Calculated properties

WFe2O6 (Pbcn, #60) by derived from Berry phases for the Born charges (r2SCAN+U) -> largest principal Born charge of W 8.82 e